Calculated properties

amorphous SnO2, reaction Sn-O + H2O → Sn-OH + H-O of one molecule with one Sn-O bond, at one 2.05 Å bond picked as typical, with the attacked Sn bonded to 6 O, and the leaving O to 3 Sn at angles of 102° and 130° to the bond by rev-vdW-DF2 on r2SCAN+rVV10 geometries (remark: barely checked against measurements; a learned potential made the glass; other bonds change too; probably about 0.2 eV too low, to judge by coupled cluster on molecules; the search is unsure in glasses with a metal; includes the molecule's move from another atom, where it may react more easily; the attacked bond doesn't fully break) -> barrier height from the molecule's lowest-energy configuration adjacent to the bond 0.13 eV
SiO2 (amorphous, OH surface density 4.1/nm²), etch step (*O)3SiF + CF4(g) → (*O)2SiF2 + *OCF3 (CF4 breaking the Si-O back bond), at the Si that starts bonded to F at 1.58, O at 1.60, O at 1.61 and O at 1.63 Å, whose 1.63 Å bond breaks, 1.45 nm² cell by rev-vdW-DF2//r2SCAN+rVV10 (remark: r2SCAN+rVV10 missed its lab check on barriers; one patch of a glass that a learned potential made; one site of one small amorphous model; the reference surface relaxed to a lower form; the surface is metastable, as it has a lower form) -> ΔE‡ relative to the adsorbed reactants 2.88 eV, ΔE‡ measured from the separated reactants 2.60 eV, reverse activation barrier 4.00 eV, ΔE‡_overall (maximum of E_j − E_i with state j after state i) 2.88 eV
LaCl3(10-10) facet, ligand transfer Cl* + Sn(acac)2 → acac* + SnCl(acac), which hands acac to a top La atom (originally bonded to 8 Cl), 1.96 nm² cell by RPBE//r2SCAN+rVV10 (remark: r2SCAN+rVV10 missed its lab check on barriers) -> activation barrier from an intermediate 0.50 eV, energy of the TS referenced to the separated reactants 0.61 eV, barrier for the reverse step, starting from the adsorbed products 1.00 eV
β-Si3N4(0001) with 6.0 NH2 and 6.0 NH per nm², etch step (*N)2(*NH)SiH + HF(g) + H2O(g) → (*N)2(*NH)SiF + H2(g) + H2O(g) (HF replacing H, with H2O as the proton's relay), 1.50 nm² cell by HSE06-D3(BJ)//r2SCAN+rVV10 (remark: r2SCAN+rVV10 missed its lab check on barriers; a higher saddle may lie on the way) -> ΔE‡ relative to the adsorbed reactants 2.18 eV
mono-H-terminated Si(111), one H per top-layer Si, etch step (*Si)2SiF2 + HF(g) + NH3(g) → (*Si)SiF3 + *SiH + NH3(g) (HF breaking the Si-Si back bond, with NH3 as the proton's relay; once the site has reacted with 1 HF), 1.15 nm² cell by ωB97M-V//r2SCAN+rVV10 with a CCSD(T) cluster correction (remark: r2SCAN+rVV10 missed its lab check on barriers) -> intrinsic barrier from the adsorbed state 0.77 eV
otherwise clean Si0.5Ge0.5(001)-(2×1) coherently strained to Si (−2.0% strain), reaction SiHCl2* → SiHCl* + Cl* (decomposition of an adsorbed fragment; the group's Cl moves to a surface Si atom that is three or more bonds from its site, and its Si atom bonds to a surface Si atom that is two bonds from its site) at the two atoms of one dimer (Si-SiHCl2 and Si-H), 2.36 nm² cell by r2SCAN+rVV10 (remark: this method missed its lab check on barriers; a state with two lone dangling bonds may have a lower, spin-polarized form; one random arrangement of the alloy) -> activation energy barrier (E_a) 0.64 eV, barrier for the reverse reaction 1.23 eV
(111) surface of germanium with every outermost atom terminated by a single hydrogen atom, etch step (*Ge)SiH(OH)2 + H2O(g) → *GeH + SiH(OH)3(g) (H2O breaking the last Si-Ge back bond), 1.25 nm² cell by r2SCAN+rVV10 (remark: this method missed its lab check on barriers) -> ΔE‡ relative to the adsorbed reactants 1.08 eV, ΔE‡ measured from the separated reactants 0.63 eV, ΔE‡_rev (adsorbed products → TS) 1.63 eV
unpassivated Ta(110) surface, reaction AlMe2(OiPr) → AlMe(OiPr)* + Me* (dissociative adsorption), 1.23 nm² cell by RPBE//r2SCAN+rVV10 (remark: r2SCAN+rVV10 missed its lab check on barriers; a barrierless path may exist; a lower path may exist; the saddle may be that of another motion) -> forward reaction barrier from the adsorbed state 0.11 eV, apparent barrier referenced to separated reactants -1.14 eV, barrier for the reverse reaction 0.58 eV
bare monoclinic ZrO2(-111), reaction InMe3 → InMe2* + Me* (dissociative adsorption), 1.33 nm² cell by RPBE//r2SCAN+rVV10 (remark: r2SCAN+rVV10 missed its lab check on barriers; the saddle may be that of another motion) -> barrier height ΔE‡ referenced to the adsorbed reactant state 0.20 eV, E(TS) − E(separated reactants) 0.20 eV, activation energy of the backward reaction 0.03 eV
wurtzite ZnO(0001) with a bridging hydroxyl coverage of 5.6 OH/nm², reaction O-H* + O-InMe2* → (O)2InMe* + CH4 (later ligand exchange; following O-H* + InMe3 → O-InMe2* + CH4; the grafted In is bonded to one O and one OH of the surface), 1.08 nm² cell by ωB97M-V//r2SCAN+rVV10 (remark: r2SCAN+rVV10 missed its lab check on barriers; may be largely strain; the polar slab has an unscreened field) -> ΔE‡ (largest minimum-to-saddle-point energy rise) 1.08 eV, reverse barrier (largest rise from a minimum to a saddle) 0.85 eV
Mo(110)-(2×1)-O surface (0.5 ML, threefold hollow sites), reaction MoO2Cl2 → MoO2Cl* + Cl* (dissociative adsorption), 1.12 nm² cell by rev-vdW-DF2//r2SCAN+rVV10 (remark: r2SCAN+rVV10 missed its lab check on barriers; a lower path may exist; a structure isn't fully relaxed; its electronic state is in doubt; other bonds change too; the path was followed in a higher electronic state) -> activation barrier relative to the start of the reaction pathway 0.34 eV
unpassivated Pt(111) surface, reaction TiCl3* → TiCl2* + Cl* (further dissociation; following TiCl4 → TiCl3* + Cl*; the grafted Ti is bonded to three Pt of the surface), 1.07 nm² cell by r2SCAN+rVV10 (remark: not checked against measurements; a higher saddle may lie on the way; its electronic state is in doubt; the saddle covers only part of the step; the saddle may be that of another motion) -> activation energy barrier (E_a) 0.49 eV, barrier for the reverse reaction 0.13 eV